r2SCAN on r2SCAN+rVV10 geometries predicts that a Co atom (in C11H10Co2O5; bonded to 5 C, and to 2 Co of the surface) of the adsorbed product of the step CCTBA → CO* + C11H10Co2O5* (CCTBA dissociates at its Co-C bond) on adsorbate-free Co(0001) (surface coverage 1.19 nm⁻²) (remark: the product may have lower forms) has a ground-state Bader charge of Co of 0.47 e, a final-state Bader charge of Co, including the core-hole charge of 0.34 e, a Co atomic spin moment (ground state) of 0.17 Bohr magnetons, a site-resolved Co spin moment after core-hole creation of 0.03 Bohr magnetons and a Bader electrons gained by the adsorbate upon core-hole creation (overestimates the charge transfer) of 0.96.

PBE0-D3(BJ)/SMD//B3LYP-D4 gives the Si(GeH$_{3}$)$_{2}$(OH)-GeH$_{3}$ + HF$_{2}$⁻ + NH$_{4}$⁺ reaction (aqueous, Si-Ge cleavage, SiGe cluster model) (explicit solvation by 3 extra waters, 1 molar etchant in preassociated form, associative channel) (remark: this method missed its lab check; ωB97M-V's barriers for Ge and SiGe are far above those from measured etch rates) a Δ‡G at 25 °C (greatest increase from the reactants or any preceding local minimum) of 66.9 kJ/mol and a log10 of the reaction rate per bond in 1/s from the Eyring equation at 25 °C with the preassociated etchant complex at 1 M of 1.1.

DFT (r2SCAN) gives an SnS-type monolayer of SnSiS2 (Si and S above, Sn and S below) (in a form with the polar displacement turned along the zigzag axis, on the polar form's lattice) (remark: not checked against measurements; the gap closes away from the polar form, so it's sensitive to the k-mesh) a relative energy E$_{rel}$ with the polar configuration as reference of 995.50 meV per 4-atom cell.

rev-vdW-DF2 predicts that the reaction Ni(tmeda)Cl2(g) + 2 AlH3(N(CH3)3)(g) → Ni(s) + 2 AlCl(g) + 2 N(CH3)3(g) + 2 C2H2(g) + 2 HCN(g) + 8 H2(g) (tmeda: tetramethylethylenediamine) (remark: this method missed its lab check, putting depositions too far uphill) has an electronic energy of reaction of 11.15 eV, a Gibbs reaction energy at 200 °C, all gases at 1 bar each of 0.54 eV, a Gibbs reaction energy at 300 °C, all gases at 1 bar each of -1.32 eV and a Gibbs reaction energy at 400 °C, all gases at 1 bar each of -3.19 eV.

r2SCAN+rVV10 predicts that the band of the rock of CH3 bonded to N (mixed with the bend of OH bonded to two Al; the 2nd highest in wavenumber of 3 such; 2 modes per cell) at the reacting site before the step O-H* + O-SiMe2(NMe2)* → (O)2SiMe2* + HNMe2 (earlier: SiMe2(NMe2)2 binds at O-H and loses NMe2 as HNMe2) on hydroxyl-covered (0001) face of alpha-Al$_{2}$O$_{3}$ with 15.3 bridged OH groups/nm² (supercell cross-section 1.4 nm²) (remark: such values missed their lab check in r2SCAN+rVV10) has an intensity-weighted ⟨ν̃_harm⟩ of 1173 cm⁻¹ and a harmonic band position after H → D exchange of 908 cm⁻¹.

CCSD(T)//ωB97X-D3(BJ) gives the gas-phase ion-pair formation e⁻ + SiMe3(OAc) → SiMe2(OAc)⁺ + CH3⁻ + e⁻ (remark: not checked against measurements) a thermochemical onset at 0 K of 9.19 eV.

rev-vdW-DF2//r2SCAN+rVV10 gives the reaction Cu* + 2 Cl* + H2O(g) → Cu vacancy + CuCl(OH)(g) + HCl(g) at a top Cu atom (originally bonded to 4 Cl) on CuCl$_{2}$(001) (1.67 nm^2 surface supercell) (remark: r2SCAN+rVV10 missed its lab check on which materials etch; a lower magnetic state may exist; its electronic state is in doubt) an overall ΔE per removed atom of 3.50 eV.

r2SCAN+rVV10 predicts that an O atom (in C12H10Co2O6; bonded to C, and to Zr of the surface) of reacted dicobalt hexacarbonyl tert-butylacetylene (rearranged) on ($\bar{1}$11)-oriented monoclinic ZrO$_{2}$ after surface hydroxylation (4.5 × 10¹⁴ OH/cm² in bridging sites) (surface coverage 0.75 nm⁻²) (remark: other products may be lower) has a d_O-C of 1.24 Å, an O(adsorbate)-Zr(surface) bond distance of 2.20 Å and a z − z(top heavy atom of the adsorbate-free surface) of 0.8 Å.

DFT (r2SCAN) gives brittle cleavage parallel to the (110) crystallographic plane of C1 V1 (space group Fm$\bar{3}$m) (cleaved between atomic layers 1.47 Å apart, each surface terminated by both V and C) (remark: r2SCAN probably overstates the clean faces' magnetism) a rigid-body separation energy E$_{sep}$ at a crack opening of 0.15 Å of 0.251 J/m^2, a rigid-body separation energy E$_{sep}$ at a crack opening of 0.3 Å of 0.843 J/m^2, a rigid-body separation energy E$_{sep}$ at a crack opening of 0.45 Å of 1.597 J/m^2, a rigid-body separation energy E$_{sep}$ at a crack opening of 0.53 Å of 2.022 J/m^2, a rigid-body separation energy E$_{sep}$ at a crack opening of 0.6 Å of 2.394 J/m^2 and a rigid-body separation energy E$_{sep}$ at a crack opening of 0.8 Å of 3.392 J/m^2.

DFT (r2SCAN) gives Be interstitial migration in N1 Zr1 (space group Fm$\bar{3}$m) a QTAIM (Bader) net atomic charge of Be at the saddle point of 1.52 e, a μ(Be) at the transition state of 0 Bohr magnetons, a relaxation volume ΔV$_{rel}$ at the transition state of 10.4 Å³ and a d$_{min}$(Be-N) at the TS of 1.56 Å.

DFT (r2SCAN) predicts that Fe migration by the vacancy mechanism in RhAl (space group Pm-3m) (on Al's site, paired with a vacancy of Al) (remark: not checked against measurements; activation energies built on it missed their lab check) has a migration barrier in all three dimensions of 2.56 eV and a highest transition-state energy among the impurity hops, referenced to the ground-state impurity–vacancy complex of 2.56 eV.

r2SCAN+rVV10 predicts that the ligand transfer O* + GeF4 → O-GeF3* + F*, which hands F to a top Hf atom (originally bonded to 6 O) on clean ($\bar{1}$11)-oriented slab of monoclinic HfO$_{2}$ (1.31 nm^2 surface supercell) has a zero-point energy change upon adsorption prior to reaction of 0.06 eV and a zero-point energy correction to the reaction energy, from separated reactants to product of 0.04 eV.

LAK on r2SCAN geometries gives InAlP$_{2}$:Zn (P-4m2, [Zn] = 3.4×10²⁰ cm⁻³, 3.12% of In sites) (long-range-ordered alloy, regularly spaced neutral dopants, constrained to the pristine r2SCAN cell, no SO coupling) (remark: the same calculation in HSE06 missed its lab check) an optical m* for p-type carriers of 0.653 mₑ and an intraband plasma frequency of 0.848 eV.

RPBE//r2SCAN+rVV10 predicts that the reaction HI(g) → I(surface) + 1/2 H2(g) on initially clean Al(100) after adsorption of 6.3 I atoms per nm² (1.27 nm^2 surface supercell) (remark: r2SCAN+rVV10 missed its lab check; a rebuilt layer, which a real surface needn't reach) has an integral reaction energy at this coverage, averaged from zero coverage of -1.04 eV.

CCSD(T)//ωB97X-D3(BJ) predicts that gaseous VI4 (name: vanadium tetraiodide) (remark: not checked against measurements; a large triples correction; this method's vertical and adiabatic electronic energies are in an impossible order, so at least one is poor) has a vertical IP of 7.62 eV and a first adiabatic ionization energy of 7.78 eV.

B2GP-PLYP-D3(BJ)//ωB97X-D3(BJ) gives gaseous W(PF3)4 (name: tetrakis(trifluorophosphine)tungsten) (remark: not checked against measurements) a vertical IP of 9.00 eV, a first adiabatic ionization energy of 8.40 eV, an EA (vertical) of 2.29 eV, an adiabatic electron affinity (AEA) of 2.62 eV and a VDE of the anion of 2.97 eV.